Simulation summary

1. pre-perovskite PbTiO3 in I4/m: hybrid DFT (HSE06) calculated Eg (direct) 3.45 eV
2. Li₂Fe₃Al₃Zr₂Ti₂O₁₈ in No. 150: DFT (r2SCAN) calculated Eg (direct) 1.41 eV
3. RbBC₇ in No. 40: hybrid DFT (HSE06) calculated Eg (direct) 0.66 eV
4. Al2Si2O7 in P-1: hybrid DFT (HSE06) calculated Eg (direct) 7.74 eV
5. K₃Mn₅Al₂TiO₁₆ in No. 2: hybrid DFT (HSE06) calculated Eg (direct) 2.08 eV
6. Li₃Ba₂SrBi₃ in No. 193: hybrid DFT (HSE06) calculated Eg (direct) 1.21 eV
7. CsAuHg in No. 62: hybrid DFT (HSE06) calculated Eg (direct) 1.17 eV, calculated E_gap with SO coupling 1.08 eV
8. chalcopyrite BeGeAs₂: hybrid DFT (HSE06) calculated Eg (direct) 1.69 eV
9. HoMnPS in No. 186: r2SCAN+rVV10 (remark: 4f levels left out) calculated Eg (direct) 0.89 eV
10. ZnBeSe₂ in No. 122: hybrid DFT (HSE06) calculated Eg (direct) 3.61 eV
11. Y₂ZrGeTe₆ in No. 166: r2SCAN+rVV10 calculated Eg (direct) 0.78 eV
12. chalcopyrite ZnGeAs₂: hybrid DFT (HSE06) calculated Eg (direct) 1.12 eV; vs experiment: band gap = 1.15 eV
13. MgRu₂Te₅ in No. 31: r2SCAN+rVV10 calculated Eg (direct) 0.55 eV
14. MoAgAsS in No. 31: hybrid DFT (HSE06) calculated Eg (direct) 0.62 eV
15. La4Tc3O10(OH)4 in C2: hybrid DFT (HSE06) calculated Eg (direct) 2.83 eV
16. Zr₂SbO₆ in No. 9: hybrid DFT (HSE06) calculated Eg (direct) 3.13 eV, calculated E_gap with SO coupling 3.13 eV
17. LaTcO₂N in No. 33: hybrid DFT (HSE06) calculated Eg (direct) 1.65 eV, ρ_calc 7.52 g/cm³
18. ordered Cs₀.₈₇₅Li₀.₁₂₅Sn in No. 205: hybrid DFT (HSE06) calculated Eg (direct) 1.63 eV, calculated E_gap with SO coupling 1.56 eV
19. RbSrNbO4 in P212121: hybrid DFT (HSE06) calculated Eg (direct) 5.98 eV
20. Pb₂SnGeTe₄ in No. 74: hybrid DFT (HSE06) calculated Eg (direct) 0.36 eV
21. SrSiF6 in R-3: PBE0 calculated Eg (direct) 10.28 eV, ρ_calc 2.92 g/cm³
22. WAsO₄ in No. 26: r2SCAN+rVV10 calculated Eg (direct) 0.20 eV
23. Mg2B2O5 in P-1: hybrid DFT (HSE06) calculated Eg (direct) 7.30 eV
24. cubic antiperovskite Ca₃PN: hybrid DFT (HSE06) calculated Eg (direct) 1.63 eV
25. TeO₂F₂ in No. 14: r2SCANh calculated Eg (direct) 4.01 eV, ρ_calc 5.06 g/cm³, energy relative to competing phases -5 meV per atom
26. Fe₂ScSbS₅ in No. 4: r2SCAN+rVV10 calculated Eg (direct) 0.63 eV
27. ZnSnP₂ in No. 112: DFT (r2SCAN) calculated Eg (direct) 1.01 eV; vs experiment: ZnSnP2 (chalcopyrite, I-42d): band gap = 1.66 eV (at Γ)
28. Mn₂Sn₂O₅ in No. 14: r2SCAN+U+rVV10 calculated Eg (direct) 1.55 eV
29. NaCaSb in Pnma: hybrid DFT (HSE06) calculated Eg (direct) 1.84 eV
30. chalcopyrite CuAlSe2 in I-42d: hybrid DFT (HSE06) calculated Eg (direct) 2.33 eV; vs experiment: band gap = 2.7 eV (chalcopyrite, direct)
31. Cd₄AsPI₂ in No. 121: hybrid DFT (HSE06) calculated Eg (direct) 1.57 eV, calculated E_gap with SO coupling 1.45 eV
32. Ba₂Al₂Te₅ in No. 61: DFT (r2SCAN) calculated Eg (direct) 2.06 eV